Q: What does r2SCAN+rVV10 give for HgCd3Te4 [P-43m]?
A: The electron effective mass for density of states calculations is 0.065 m0, the CB effective density of states at 300 K is 4.2e+17 cm^-3, the energy distance from the lowest conduction band to the next is 1.56 eV, the effective mass (holes) is 0.55 m0, the DOS effective mass m*_DOS (holes) is 1.6 m0 and the valence band effective density of states Nv at 300 K is 5e+19 cm^-3.

Task: estimate the r2SCAN+rVV10 result for BaSr₂CaCl₈ [Pmmm, No. 47].
Answer: electron effective mass for density of states calculations 1.0 m0, CB effective density of states at 300 K 2.6e+19 cm^-3, energy distance from the lowest conduction band to the next 0.16 eV, effective mass (holes) 1.3 m0, DOS effective mass m*_DOS (holes) 3.9 m0 and valence band effective density of states Nv at 300 K 1.9e+20 cm^-3

Q: What does r2SCAN+U give for AlMoO₃ [P2₁/m, No. 11]?
A: The electron effective mass for density of states calculations is 0.81 m0, the CB effective density of states at 300 K is 1.8e+19 cm^-3, the spacing of the two lowest conduction bands in the spin channel of the CBM is 0.06 eV, the effective mass (holes) is 4.7 m0, the DOS effective mass m*_DOS (holes) is 6.6 m0 and the valence band effective density of states Nv at 300 K is 4.2e+20 cm^-3.

Task: estimate the r2SCAN+rVV10 result for I3Cl [Cmc21].
Answer: electron effective mass for density of states calculations 4.4 m0, CB effective density of states at 300 K 2.3e+20 cm^-3, energy distance from the lowest conduction band to the next 0.53 eV, effective mass (holes) 2.0 m0, DOS effective mass m*_DOS (holes) 4.0 m0 and valence band effective density of states Nv at 300 K 2e+20 cm^-3

Q: What does r2SCAN give for Tm₃Au₃Sb₄ [I4̄3d, No. 220]?
A: The electron effective mass for density of states calculations is 0.48 m0, the CB effective density of states at 300 K is 8.4e+18 cm^-3, the energy distance from the lowest conduction band to the next is 0.00 eV, the effective mass (holes) is 0.86 m0, the DOS effective mass m*_DOS (holes) is 4.1 m0 and the valence band effective density of states Nv at 300 K is 2.1e+20 cm^-3.

Q: What does r2SCAN+U give for Na₄FeO₃ [Cc, No. 9]?
A: The electron effective mass for density of states calculations is 0.64 m0, the CB effective density of states at 300 K is 1.3e+19 cm^-3, the spacing of the two lowest conduction bands in the spin channel of the CBM is 1.20 eV, the DOS effective mass m*_DOS (holes) is 17 m0, the valence band effective density of states Nv at 300 K is 1.8e+21 cm^-3 and the valence-band separation Ev1 − Ev2 within the VBM spin channel is 0.02 eV.

Task: estimate the r2SCAN result for CaYCuTe₂S [Cmcm, No. 63].
Answer: electron effective mass for density of states calculations 0.57 m0, CB effective density of states at 300 K 1.1e+19 cm^-3, energy distance from the lowest conduction band to the next 0.46 eV, effective mass (holes) 0.62 m0, DOS effective mass m*_DOS (holes) 0.73 m0 and valence band effective density of states Nv at 300 K 1.6e+19 cm^-3

Task: estimate the r2SCAN result for Li₂BaPu₂O₇ [I4/mmm, No. 139].
Answer: electron effective mass for density of states calculations 9.4 m0, CB effective density of states at 300 K 7.3e+20 cm^-3, spacing of the two lowest conduction bands in the spin channel of the CBM 0.09 eV, effective mass (holes) 6.7 m0, DOS effective mass m*_DOS (holes) 10 m0 and valence band effective density of states Nv at 300 K 8.2e+20 cm^-3

Task: estimate the r2SCAN result for La₆N₃S₄Br [Pnma, No. 62].
Answer: electron effective mass for density of states calculations 1.9 m0, CB effective density of states at 300 K 6.4e+19 cm^-3, energy distance from the lowest conduction band to the next 0.00 eV, effective mass (holes) 2.5 m0, DOS effective mass m*_DOS (holes) 4.5 m0 and valence band effective density of states Nv at 300 K 2.4e+20 cm^-3

Q: What does r2SCAN+U give for Ce₃WO₆Cl₃ [P6₃/m, No. 176]?
A: The electron effective mass for density of states calculations is 6.7 m0, the CB effective density of states at 300 K is 4.3e+20 cm^-3, the spacing of the two lowest conduction bands in the spin channel of the CBM is 0.00 eV, the energy offset to the CBM of the other spin channel is 0.04 eV, the DOS effective mass m*_DOS (holes) is 34 m0 and the valence band effective density of states Nv at 300 K is 4.9e+21 cm^-3.

Q: What does r2SCAN give for ScNbO₄ [C2/m, No. 12]?
A: The electron effective mass for density of states calculations is 1.2 m0, the CB effective density of states at 300 K is 3.3e+19 cm^-3, the energy distance from the lowest conduction band to the next is 0.58 eV, the effective mass (holes) is 9.1 m0, the DOS effective mass m*_DOS (holes) is 18 m0 and the valence band effective density of states Nv at 300 K is 1.8e+21 cm^-3.

Task: estimate the r2SCAN+rVV10 result for Li₃CeY₂Te₆ [C2/m, No. 12].
Answer: electron effective mass for density of states calculations 0.80 m0, CB effective density of states at 300 K 1.8e+19 cm^-3, spacing of the two lowest conduction bands in the spin channel of the CBM 0.15 eV, energy offset to the CBM of the other spin channel 0.06 eV, DOS effective mass m*_DOS (holes) 21 m0 and valence band effective density of states Nv at 300 K 2.5e+21 cm^-3